{"compound": "Rh4PtZn2Sn", "space_group": "P4/mmm", "method": "DFT-r2SCAN", "unscreened free-carrier plasma energy ħω_p [eV]": 2.66, "smallest principal value of unscreened ħω_p [eV]": 2.60, "localized surface plasmon resonance quality factor −ε1/ε2 at 633 nm": 0.16, "solar absorptance of an opaque sample [%]": 39, "fraction of daylight transmitted by a 10-nm-thick film [%]": 18, "spectral extent of optical hyperbolicity [eV]": 0.00}
{"compound": "Ba2MgPt3Ge4", "space_group": "P-4m2", "method": "DFT-r2SCAN", "unscreened free-carrier plasma energy ħω_p [eV]": 4.36, "smallest principal value of unscreened ħω_p [eV]": 3.63, "energy of the lowest-lying plasmon [eV]": 12.44, "localized surface plasmon resonance quality factor −ε1/ε2 at 633 nm": 0.36, "solar absorptance of an opaque sample [%]": 42, "fraction of daylight transmitted by a 10-nm-thick film [%]": 39}
{"compound": "NaRu₂P₂", "space_group": "I4/mmm, tetragonal", "method": "DFT-r2SCAN", "unscreened free-carrier plasma energy ħω_p [eV]": 4.08, "smallest principal value of unscreened ħω_p [eV]": 3.87, "energy of the lowest-lying plasmon [eV]": 20.97, "solar absorptance of an opaque sample [%]": 53, "fraction of daylight transmitted by a 10-nm-thick film [%]": 30, "spectral extent of optical hyperbolicity [eV]": 0.00}
{"compound": "inverse Heusler Mn₂NiIn", "method": "DFT-r2SCAN", "unscreened free-carrier plasma energy ħω_p [eV]": 4.42, "energy of the lowest-lying plasmon [eV]": 13.39, "solar absorptance of an opaque sample [%]": 47, "fraction of daylight transmitted by a 10-nm-thick film [%]": 32, "avg. Im ε_inter for λ from 800 to 2500 nm": 25}
{"compound": "CaZrTiIr₂", "space_group": "I4̄m2, tetragonal", "method": "DFT-r2SCAN", "unscreened free-carrier plasma energy ħω_p [eV]": 3.56, "smallest principal value of unscreened ħω_p [eV]": 3.17, "energy of the lowest-lying plasmon [eV]": 10.92, "solar absorptance of an opaque sample [%]": 51, "fraction of daylight transmitted by a 10-nm-thick film [%]": 31, "spectral extent of optical hyperbolicity [eV]": 0.00}
{"compound": "YScSi₂", "space_group": "Amm2, orthorhombic", "method": "DFT-r2SCAN", "unscreened free-carrier plasma energy ħω_p [eV]": 3.79, "smallest principal value of unscreened ħω_p [eV]": 2.16, "energy of the lowest-lying plasmon [eV]": 15.58, "solar absorptance of an opaque sample [%]": 52, "fraction of daylight transmitted by a 10-nm-thick film [%]": 31, "spectral extent of optical hyperbolicity [eV]": 0.38}
{"compound": "CuZnAl", "space_group": "P21/m", "method": "DFT-r2SCAN", "unscreened free-carrier plasma energy ħω_p [eV]": 4.92, "smallest principal value of unscreened ħω_p [eV]": 3.46, "energy of the lowest-lying plasmon [eV]": 14.44, "localized surface plasmon resonance quality factor −ε1/ε2 at 633 nm": 0.20, "solar absorptance of an opaque sample [%]": 28, "fraction of daylight transmitted by a 10-nm-thick film [%]": 9}
{"compound": "MgIr6Si4", "space_group": "P-6m2", "method": "DFT-r2SCAN", "unscreened free-carrier plasma energy ħω_p [eV]": 3.46, "solar absorptance of an opaque sample [%]": 49, "fraction of daylight transmitted by a 10-nm-thick film [%]": 25, "spectral extent of optical hyperbolicity [eV]": 0.00, "avg. Im ε_inter for λ from 800 to 2500 nm": 25}
{"compound": "TaReSi", "space_group": "Ima2", "method": "DFT-r2SCAN", "unscreened free-carrier plasma energy ħω_p [eV]": 1.79, "smallest principal value of unscreened ħω_p [eV]": 1.51, "energy of the lowest-lying plasmon [eV]": 23.46, "solar absorptance of an opaque sample [%]": 46, "fraction of daylight transmitted by a 10-nm-thick film [%]": 14, "spectral extent of optical hyperbolicity [eV]": 0.00}
{"compound": "LiAu₅", "space_group": "Cmmm, orthorhombic", "method": "DFT-r2SCAN", "unscreened free-carrier plasma energy ħω_p [eV]": 7.02, "smallest principal value of unscreened ħω_p [eV]": 6.83, "localized surface plasmon resonance quality factor −ε1/ε2 at 633 nm": 1.9, "solar absorptance of an opaque sample [%]": 25, "fraction of daylight transmitted by a 10-nm-thick film [%]": 46, "spectral extent of optical hyperbolicity [eV]": 0.00}
{"compound": "Ho₂Ti₃Si₄", "space_group": "P4₁2₁2, tetragonal", "method": "DFT-r2SCAN", "unscreened free-carrier plasma energy ħω_p [eV]": 1.73, "smallest principal value of unscreened ħω_p [eV]": 1.32, "energy of the lowest-lying plasmon [eV]": 17.18, "solar absorptance of an opaque sample [%]": 50, "fraction of daylight transmitted by a 10-nm-thick film [%]": 27, "spectral extent of optical hyperbolicity [eV]": 0.00}
{"compound": "antiperovskite Y₃SnC", "method": "DFT-r2SCAN", "unscreened free-carrier plasma energy ħω_p [eV]": 3.14, "energy of the lowest-lying plasmon [eV]": 10.20, "interband absorption onset energy [eV]": 0.61, "solar absorptance of an opaque sample [%]": 56, "fraction of daylight transmitted by a 10-nm-thick film [%]": 32, "avg. Im ε_inter for λ from 800 to 2500 nm": 11}
{"compound": "Mg₂Au₃In", "space_group": "P4/mmm, tetragonal", "method": "DFT-r2SCAN", "unscreened free-carrier plasma energy ħω_p [eV]": 7.48, "smallest principal value of unscreened ħω_p [eV]": 6.95, "localized surface plasmon resonance quality factor −ε1/ε2 at 633 nm": 1.9, "solar absorptance of an opaque sample [%]": 16, "fraction of daylight transmitted by a 10-nm-thick film [%]": 21, "spectral extent of optical hyperbolicity [eV]": 0.00}
{"compound": "SrCu3Se3", "space_group": "R-3", "method": "DFT-r2SCAN", "unscreened free-carrier plasma energy ħω_p [eV]": 2.15, "smallest principal value of unscreened ħω_p [eV]": 1.50, "energy of the lowest-lying plasmon [eV]": 1.46, "spectral width of the transmission window above the plasmon [eV]": 0.42, "solar absorptance of an opaque sample [%]": 69, "fraction of daylight transmitted by a 10-nm-thick film [%]": 86}
{"compound": "Y₂ScRh₅Si₂", "space_group": "P4/mbm, tetragonal", "method": "DFT-r2SCAN", "unscreened free-carrier plasma energy ħω_p [eV]": 3.89, "smallest principal value of unscreened ħω_p [eV]": 1.59, "energy of the lowest-lying plasmon [eV]": 16.98, "solar absorptance of an opaque sample [%]": 44, "fraction of daylight transmitted by a 10-nm-thick film [%]": 37, "spectral extent of optical hyperbolicity [eV]": 0.00}
{"compound": "ScHf4Ti", "space_group": "C2", "method": "DFT-r2SCAN", "unscreened free-carrier plasma energy ħω_p [eV]": 2.90, "smallest principal value of unscreened ħω_p [eV]": 2.50, "energy of the lowest-lying plasmon [eV]": 7.69, "solar absorptance of an opaque sample [%]": 43, "fraction of daylight transmitted by a 10-nm-thick film [%]": 18, "spectral extent of optical hyperbolicity [eV]": 0.00}